Relaxed structures from a DFT study of P on Sb's site at the Sb core of the 30° Shockley partial in GaSb (F-43m)

They can include metastable forms and reference structures, such as a clean host or a free molecule. Learned potentials proposed many of the starting structures, and made any amorphous part.

The defect in the dipole's cell (Ga288PSb287, charge -2), relaxed in r2SCAN:
576
Lattice="23.1983 -21.2788 1.0439 21.9976 21.2788 -0.9209 0 0 17.3492" pbc="T T T"
Sb 13.517 10.168 -0.391
Ga 16.04 11.046 -0.25
Ga 31.08 11.103 -0.301
Sb 18.594 6.626 -0.201
Sb 26.131 6.631 -0.163
Ga 21.105 7.507 -0.163
Ga 28.625 7.521 -0.218
Sb 21.088 10.165 -0.176
Sb 28.6 10.174 -0.22
Ga 23.596 11.052 -0.168
Sb 16.073 13.713 -0.219
Ga 26.114 14.605 -0.155
Ga 18.641 3.968 -0.128
Ga 26.197 3.977 -0.107
Sb 23.61 13.709 -0.128
Ga 18.596 14.592 -0.143
Sb 18.665 17.251 -0.053
Sb 26.16 17.258 -0.079
Ga 23.823 0.431 0.046
Ga 21.191 18.15 -0.025
Sb 13.835 -0.456 0.128
Ga 16.321 0.414 0.101
Ga 13.979 -3.101 0.304
Ga 29.064 -3.096 0.261
Sb 34.229 -3.877 0.432
Ga 34.213 -6.565 0.532
Ga 11.582 -6.657 0.569
Sb 11.525 -4.026 0.577
Sb 9.087 -7.542 0.658
Ga 6.659 -3.105 0.776
Ga 36.776 -3.037 0.929
Sb 6.839 -0.447 0.931
Ga 4.371 0.444 1.072
Sb 44.602 -0.461 1.18
Ga 42.128 0.445 1.246
Sb 4.596 3.105 1.309
Sb 36.937 -0.39 1.408
Ga 7.156 3.951 1.388
Sb 7.195 6.623 1.482
Ga 37.319 4.06 1.624
Sb 37.355 6.699 1.66
Ga 9.726 7.488 1.677
Ga 12.257 11.092 1.748
Sb 12.262 2.934 1.804
Sb 34.832 3.224 1.826
Ga 32.361 7.577 1.801
Sb 32.343 10.214 1.832
Ga 14.785 3.883 1.936
Sb 14.777 6.571 1.857
Sb 29.887 6.641 1.938
Sb 17.299 10.15 1.931
Ga 29.945 3.985 2.005
Sb 22.374 6.626 2.012
Ga 17.295 7.48 1.95
Ga 24.875 7.514 2.006
Sb 24.853 10.17 1.996
Ga 19.816 11.039 1.988
Ga 27.353 11.067 1.958
Sb 19.841 13.702 2.029
Sb 27.363 13.721 1.997
Ga 22.355 14.593 2.048
Sb 32.521 -0.434 2.13
Sb 19.932 3.086 2.059
Sb 27.461 3.09 2.064
Ga 22.432 3.97 2.073
Sb 22.414 17.251 2.136
Ga 24.927 18.151 2.114
Sb 25.127 -0.455 2.206
Ga 12.271 0.247 2.225
Ga 20.082 0.435 2.229
Ga 27.618 0.436 2.165
Ga 22.777 -17.272 2.349
Sb 17.601 -0.455 2.276
Sb 20.269 -18.168 2.383
Sb 22.84 -14.615 2.43
Ga 25.354 -13.732 2.44
Ga 22.829 -6.642 2.438
Sb 22.766 -3.988 2.366
Ga 17.727 -3.107 2.391
Ga 25.268 -3.108 2.371
Ga 17.851 -13.705 2.496
Sb 17.854 -11.056 2.521
Sb 25.374 -11.072 2.471
Ga 20.353 -10.175 2.473
Ga 27.891 -10.194 2.518
Sb 20.328 -7.523 2.455
Sb 27.88 -7.533 2.491
Ga 15.31 -6.639 2.535
Sb 15.242 -3.991 2.474
Sb 30.353 -3.98 2.474
Ga 32.863 -3.053 2.527
Ga 30.395 -6.641 2.572
Sb 32.944 -11.106 2.678
Ga 12.85 -10.201 2.657
Sb 12.834 -7.564 2.694
Sb 35.479 -7.505 2.737
Ga 34.811 0.71 2.659
Ga 7.86 -6.646 2.847
Ga 10.325 -2.943 2.759
Sb 7.884 -3.999 2.917
Ga 38.012 -6.656 2.981
Sb 38.068 -3.993 3.071
Ga 8.324 0.305 3.064
Ga 40.619 -3.128 3.167
Sb 3.078 -0.459 3.203
Ga 0.603 0.449 3.272
P 10.422 -0.673 3.369
Sb 40.893 -0.472 3.4
Ga 38.426 0.395 3.505
Sb 8.442 2.988 3.537
Sb 38.541 3.087 3.734
Ga 36.112 7.57 3.848
Ga 10.975 3.868 3.897
Sb 10.993 6.561 3.881
Sb 13.517 10.168 3.944
Ga 33.626 4.177 3.987
Sb 33.59 6.784 3.982
Ga 13.508 7.484 3.994
Ga 31.093 11.064 4.028
Sb 16.131 3.052 4.144
Sb 18.588 6.616 4.134
Ga 28.632 7.522 4.113
Sb 28.599 10.171 4.113
Ga 16.037 11.053 4.086
Sb 16.062 13.722 4.121
Sb 31.208 3.095 4.157
Ga 18.637 3.957 4.203
Ga 26.197 3.97 4.227
Sb 26.139 6.626 4.17
Ga 21.099 7.502 4.171
Sb 21.084 10.16 4.158
Ga 23.592 11.049 4.167
Sb 23.607 13.706 4.205
Ga 18.587 14.594 4.2
Ga 26.112 14.601 4.178
Ga 31.276 0.413 4.308
Sb 23.707 3.085 4.251
Sb 18.645 17.253 4.297
Sb 26.158 17.256 4.26
Ga 21.167 18.151 4.317
Sb 13.779 -0.491 4.435
Sb 21.386 -0.453 4.387
Sb 28.806 -0.454 4.388
Ga 16.272 0.398 4.416
Ga 23.87 0.433 4.368
Sb 24.009 -18.165 4.511
Ga 26.537 -17.273 4.521
Ga 21.5 -3.105 4.524
Ga 19.026 -17.273 4.571
Sb 19.087 -14.615 4.644
Sb 26.604 -14.613 4.611
Ga 21.589 -13.727 4.606
Sb 21.602 -11.069 4.638
Ga 24.11 -10.187 4.636
Sb 24.09 -7.53 4.616
Ga 26.601 -6.654 4.643
Ga 19.074 -6.643 4.626
Sb 19.01 -3.993 4.554
Sb 26.543 -3.997 4.563
Ga 29.048 -3.1 4.605
Ga 29.132 -13.739 4.676
Sb 29.161 -11.07 4.701
Ga 16.605 -10.175 4.7
Sb 16.581 -7.528 4.686
Ga 13.992 -3.121 4.662
Sb 14.118 -11.077 4.795
Ga 31.686 -10.185 4.819
Sb 31.699 -7.505 4.766
Sb 34.247 -3.88 4.766
Ga 11.574 -6.678 4.874
Ga 34.22 -6.568 4.866
Sb 11.528 -4.041 4.86
Sb 9.085 -7.573 4.988
Ga 6.66 -3.111 5.115
Ga 36.818 -3.08 5.245
Sb 6.86 -0.449 5.205
Ga 34.898 0.704 5.173
Ga 4.384 0.448 5.355
Sb 44.525 -0.458 5.545
Ga 42.045 0.445 5.631
Sb 4.594 3.106 5.637
Sb 37.182 -0.46 5.69
Ga 7.155 3.946 5.68
Sb 7.195 6.62 5.799
Ga 37.345 4.064 5.919
Sb 37.365 6.7 5.993
Ga 9.724 7.486 6.009
Sb 34.874 3.202 6.076
Ga 12.255 11.09 6.083
Sb 12.31 2.996 6.152
Sb 14.794 6.6 6.194
Ga 32.354 7.58 6.187
Sb 32.343 10.214 6.191
Ga 14.828 3.926 6.273
Ga 29.936 3.987 6.304
Sb 22.372 6.621 6.346
Sb 29.88 6.642 6.278
Ga 17.311 7.495 6.287
Ga 24.873 7.503 6.337
Sb 17.306 10.16 6.264
Sb 24.842 10.156 6.331
Ga 19.823 11.041 6.324
Ga 27.341 11.038 6.294
Sb 27.333 13.686 6.334
Sb 32.745 -0.376 6.411
Sb 19.937 3.084 6.39
Sb 27.454 3.089 6.404
Ga 22.436 3.967 6.408
Sb 19.846 13.701 6.361
Ga 22.357 14.593 6.381
Ga 24.917 18.155 6.442
Ga 20.117 0.434 6.534
Ga 27.572 0.435 6.547
Sb 22.41 17.25 6.466
Sb 17.644 -0.463 6.552
Sb 25.097 -0.459 6.571
Sb 20.251 -18.166 6.727
Ga 22.763 -17.269 6.691
Sb 22.765 -3.991 6.708
Ga 17.756 -3.114 6.721
Ga 25.265 -3.111 6.711
Ga 12.583 0.367 6.657
Sb 22.832 -14.611 6.77
Ga 17.858 -13.704 6.827
Ga 25.346 -13.724 6.778
Sb 25.373 -11.064 6.809
Ga 20.355 -10.177 6.813
Sb 20.329 -7.525 6.798
Sb 27.888 -7.52 6.828
Ga 22.829 -6.645 6.78
Sb 15.28 -4.02 6.799
Sb 30.375 -3.957 6.805
Ga 32.89 -3.013 6.849
Sb 17.856 -11.056 6.86
Ga 27.892 -10.184 6.857
Ga 15.328 -6.667 6.867
Ga 30.407 -6.624 6.904
Sb 32.943 -11.108 7.015
Ga 12.859 -10.232 6.978
Sb 12.854 -7.602 6.985
Sb 35.473 -7.506 7.078
Ga 10.334 -3.281 7.113
Ga 7.828 -6.713 7.175
Ga 38.003 -6.653 7.331
Sb 7.828 -4.077 7.256
Sb 38.046 -3.987 7.438
Ga 40.591 -3.116 7.518
Sb 3.086 -0.454 7.497
Ga 7.934 0.449 7.472
Ga 0.621 0.453 7.574
Sb 10.301 -0.683 7.679
Sb 40.768 -0.451 7.793
Ga 38.283 0.488 7.942
Sb 8.398 3.065 7.884
Sb 38.51 3.148 8.089
Ga 10.985 3.871 8.246
Sb 10.985 6.565 8.219
Ga 36.114 7.561 8.189
Ga 33.64 4.012 8.3
Sb 33.626 6.668 8.309
Ga 13.507 7.489 8.331
Sb 13.516 10.171 8.28
Ga 16.041 11.047 8.422
Ga 31.079 11.074 8.367
Sb 16.164 3.076 8.481
Sb 31.173 3.122 8.485
Ga 18.663 3.974 8.54
Sb 18.602 6.63 8.471
Sb 26.128 6.625 8.51
Ga 21.111 7.508 8.509
Ga 28.623 7.508 8.455
Sb 21.087 10.164 8.497
Sb 28.595 10.159 8.452
Ga 23.593 11.047 8.505
Sb 16.07 13.714 8.454
Sb 23.598 13.703 8.545
Ga 18.594 14.592 8.531
Ga 26.1 14.591 8.515
Ga 31.401 0.479 8.555
Sb 23.704 3.083 8.591
Ga 26.196 3.972 8.566
Sb 26.128 17.245 8.593
Sb 18.657 17.251 8.621
Sb 21.348 -0.455 8.739
Sb 28.908 -0.445 8.689
Ga 16.453 0.435 8.723
Ga 23.831 0.429 8.722
Ga 21.179 18.151 8.651
Sb 24.012 -18.163 8.842
Sb 14.009 -0.487 8.768
Ga 19.02 -17.266 8.917
Ga 26.537 -17.267 8.852
Sb 26.603 -14.61 8.943
Ga 21.584 -13.724 8.948
Sb 19.009 -3.994 8.9
Sb 26.552 -3.987 8.9
Ga 21.498 -3.107 8.866
Ga 29.063 -3.096 8.937
Sb 19.08 -14.609 8.987
Ga 29.135 -13.749 9.004
Sb 21.604 -11.066 8.979
Sb 29.161 -11.077 9.034
Ga 16.599 -10.188 9.043
Ga 24.111 -10.183 8.976
Sb 16.576 -7.54 9.034
Sb 24.096 -7.525 8.955
Ga 19.068 -6.647 8.968
Ga 26.607 -6.645 8.98
Ga 14.04 -3.146 8.972
Sb 14.104 -11.075 9.146
Sb 31.693 -7.504 9.103
Sb 34.229 -3.876 9.106
Ga 31.684 -10.184 9.154
Ga 11.618 -6.82 9.19
Ga 34.212 -6.565 9.206
Sb 11.628 -4.211 9.184
Sb 9.084 -7.576 9.32
Ga 6.623 -3.133 9.446
Ga 36.777 -3.036 9.604
Sb 6.661 -0.456 9.601
Ga 4.224 0.471 9.724
Sb 44.581 -0.46 9.861
Ga 42.113 0.446 9.924
Sb 4.574 3.116 9.98
Ga 7.137 3.972 10.048
Sb 36.943 -0.389 10.085
Sb 7.185 6.639 10.149
Ga 37.318 4.063 10.306
Sb 37.354 6.703 10.349
Ga 9.722 7.494 10.35
Ga 12.258 11.093 10.421
Sb 12.358 3.037 10.485
Sb 34.832 3.225 10.504
Sb 14.81 6.627 10.528
Ga 32.361 7.572 10.478
Sb 32.344 10.209 10.508
Sb 10.367 -0.677 10.631
Ga 14.864 3.963 10.61
Sb 29.886 6.639 10.615
Ga 17.325 7.511 10.624
Sb 17.312 10.172 10.605
Ga 27.345 11.045 10.629
Sb 19.939 3.088 10.734
Sb 27.459 3.09 10.74
Ga 22.438 3.97 10.747
Ga 29.944 3.984 10.681
Sb 22.373 6.624 10.687
Ga 24.874 7.507 10.68
Sb 24.846 10.16 10.671
Ga 19.827 11.051 10.664
Sb 19.844 13.71 10.704
Sb 27.341 13.694 10.665
Ga 22.356 14.596 10.725
Sb 32.523 -0.433 10.806
Ga 27.615 0.435 10.844
Sb 22.406 17.252 10.811
Ga 24.915 18.151 10.789
Sb 17.627 -0.454 10.946
Sb 25.123 -0.454 10.889
Ga 12.741 0.423 10.881
Ga 20.104 0.437 10.905
Ga 22.768 -17.268 11.024
Sb 22.768 -3.988 11.048
Ga 25.269 -3.107 11.05
Sb 20.262 -18.167 11.059
Sb 22.836 -14.612 11.105
Ga 25.349 -13.728 11.116
Sb 25.371 -11.069 11.147
Sb 20.329 -7.524 11.138
Ga 22.83 -6.643 11.117
Sb 15.277 -4.012 11.149
Sb 30.352 -3.978 11.149
Ga 17.755 -3.108 11.066
Ga 17.851 -13.706 11.176
Sb 17.854 -11.057 11.204
Ga 20.353 -10.177 11.153
Ga 27.889 -10.192 11.19
Sb 27.879 -7.531 11.165
Ga 15.32 -6.661 11.209
Ga 30.394 -6.64 11.246
Ga 32.863 -3.052 11.203
Ga 12.855 -10.215 11.343
Ga 10.35 -3.254 11.289
Ga 34.814 0.71 11.336
Sb 32.943 -11.102 11.35
Sb 12.842 -7.58 11.38
Sb 35.479 -7.503 11.411
Ga 7.838 -6.704 11.508
Sb 7.851 -4.065 11.565
Ga 38.013 -6.655 11.656
Sb 38.068 -3.993 11.747
Ga 8.123 0.435 11.661
Ga 40.618 -3.128 11.846
Sb 3.043 -0.46 11.892
Ga 0.576 0.452 11.957
Sb 40.896 -0.473 12.086
Ga 38.429 0.393 12.187
Sb 8.443 3.057 12.203
Sb 38.542 3.085 12.413
Ga 36.108 7.586 12.537
Ga 11.012 3.884 12.588
Sb 10.995 6.575 12.55
Sb 13.519 10.177 12.619
Ga 33.626 4.18 12.665
Sb 33.589 6.788 12.662
Ga 13.515 7.496 12.672
Ga 31.097 11.072 12.703
Sb 16.149 3.087 12.826
Sb 31.208 3.098 12.834
Sb 18.598 6.629 12.811
Sb 26.139 6.628 12.847
Ga 21.107 7.508 12.848
Ga 28.633 7.526 12.79
Sb 21.089 10.166 12.834
Sb 28.602 10.176 12.789
Ga 16.041 11.059 12.763
Ga 23.596 11.052 12.843
Sb 16.065 13.727 12.797
Sb 23.706 3.087 12.93
Ga 18.657 3.971 12.882
Ga 26.197 3.972 12.904
Sb 23.611 13.709 12.88
Ga 18.591 14.597 12.878
Ga 26.117 14.6 12.853
Sb 26.166 17.255 12.924
Ga 31.277 0.415 12.984
Sb 18.649 17.256 12.974
Ga 21.173 18.152 12.999
Sb 13.839 -0.474 13.134
Sb 28.807 -0.453 13.065
Sb 21.371 -0.449 13.081
Ga 16.318 0.439 13.08
Ga 23.86 0.434 13.052
Sb 24.002 -18.163 13.184
Ga 26.528 -17.269 13.201
Sb 19.008 -3.987 13.243
Sb 26.544 -3.998 13.241
Ga 21.499 -3.102 13.205
Ga 19.026 -17.273 13.25
Sb 19.088 -14.615 13.324
Sb 26.6 -14.61 13.286
Ga 21.59 -13.728 13.286
Sb 21.603 -11.07 13.317
Ga 24.111 -10.187 13.314
Sb 24.092 -7.53 13.295
Ga 26.602 -6.654 13.32
Ga 19.069 -6.639 13.307
Ga 14.006 -3.124 13.303
Ga 29.049 -3.099 13.281
Ga 29.128 -13.733 13.352
Sb 29.16 -11.066 13.374
Ga 16.602 -10.17 13.383
Sb 16.575 -7.524 13.376
Sb 31.7 -7.504 13.44
Sb 34.247 -3.881 13.441
Sb 14.109 -11.055 13.498
Ga 31.686 -10.184 13.494
Ga 11.561 -6.632 13.531
Ga 34.221 -6.568 13.541
Sb 11.522 -3.975 13.534
Sb 9.084 -7.562 13.662
Ga 6.677 -3.136 13.781
Ga 34.899 0.704 13.849
Ga 36.818 -3.082 13.921
Sb 6.904 -0.474 13.864
Ga 4.42 0.443 14.003
Sb 44.538 -0.459 14.244
Ga 42.055 0.444 14.319
Sb 4.601 3.103 14.303
Sb 37.181 -0.462 14.368
Ga 7.149 3.965 14.372
Sb 7.196 6.634 14.472
Ga 37.345 4.064 14.595
Sb 37.366 6.701 14.671
Ga 9.728 7.49 14.688
Sb 12.325 3.024 14.829
Sb 34.875 3.202 14.752
Ga 12.257 11.092 14.762
Sb 14.801 6.618 14.872
Ga 32.355 7.595 14.864
Sb 17.312 10.169 14.941
Sb 32.34 10.232 14.873
Ga 14.833 3.95 14.957
Ga 29.936 3.994 14.98
Sb 22.373 6.624 15.024
Sb 29.882 6.65 14.955
Ga 17.317 7.506 14.963
Ga 24.874 7.509 15.014
Sb 24.848 10.163 15.008
Ga 19.829 11.048 15
Ga 27.347 11.052 14.97
Sb 19.855 13.707 15.038
Sb 27.347 13.702 15.01
Sb 32.746 -0.376 15.086
Sb 19.933 3.088 15.075
Sb 27.455 3.093 15.08
Ga 22.434 3.968 15.087
Ga 22.368 14.599 15.059
Sb 22.431 17.256 15.141
Ga 24.945 18.161 15.12
Sb 25.095 -0.457 15.249
Ga 12.484 0.381 15.248
Ga 20.075 0.435 15.225
Ga 27.572 0.438 15.222
Sb 17.585 -0.448 15.27
Sb 20.256 -18.168 15.404
Ga 22.768 -17.272 15.371
Sb 22.836 -14.614 15.447
Sb 22.763 -3.989 15.388
Ga 17.73 -3.1 15.397
Ga 25.264 -3.11 15.388
Ga 17.859 -13.701 15.505
Ga 25.35 -13.726 15.459
Sb 17.856 -11.053 15.539
Sb 25.376 -11.066 15.486
Ga 20.355 -10.174 15.49
Ga 27.894 -10.187 15.535
Sb 20.326 -7.523 15.476
Sb 27.891 -7.523 15.504
Ga 15.306 -6.639 15.543
Ga 22.827 -6.643 15.456
Sb 15.248 -3.991 15.488
Sb 30.377 -3.958 15.48
Ga 32.891 -3.014 15.524
Ga 30.409 -6.625 15.58
Sb 32.945 -11.105 15.689
Ga 12.838 -10.157 15.668
Sb 12.809 -7.508 15.695
Sb 35.474 -7.505 15.754
Ga 10.323 -3.092 15.77
Ga 7.842 -6.68 15.853
Sb 7.864 -4.046 15.93
Ga 38.004 -6.653 16.008
Sb 38.049 -3.988 16.114
Ga 8.085 0.426 16.093
Ga 40.594 -3.117 16.195
Sb 3.17 -0.452 16.188
Ga 0.683 0.444 16.257
Sb 10.42 -0.587 16.501
Sb 40.77 -0.453 16.473
Ga 38.285 0.485 16.618
Sb 8.391 3.062 16.551
Sb 38.514 3.145 16.762
Ga 10.962 3.864 16.924
Sb 10.984 6.56 16.892
Ga 36.11 7.574 16.857
Ga 33.64 4.016 16.973
Sb 33.625 6.673 16.983
Ga 13.501 7.484 17.013
Ga 31.403 0.48 17.228
Sb 16.14 3.064 17.163
Sb 31.174 3.124 17.158
Sb 23.704 3.085 17.268
Sb 21.335 -0.452 17.414
Sb 28.911 -0.445 17.361
Sb 24.027 -18.168 17.517
Ga 26.553 -17.28 17.533
Ga 21.485 -3.104 17.54
Ga 19.023 -17.268 17.592
Sb 26.613 -14.619 17.619
Ga 21.587 -13.725 17.624
Sb 24.098 -7.526 17.629
Ga 19.057 -6.639 17.64
Sb 18.991 -3.986 17.574
Sb 26.554 -3.988 17.574
Sb 19.083 -14.61 17.661
Ga 29.144 -13.754 17.69
Sb 21.606 -11.068 17.652
Sb 29.165 -11.081 17.713
Ga 16.594 -10.174 17.716
Ga 24.113 -10.184 17.651
Sb 16.562 -7.524 17.706
Ga 26.609 -6.646 17.655
Sb 14.096 -11.057 17.81
Ga 31.686 -10.186 17.831
Sb 31.694 -7.506 17.779
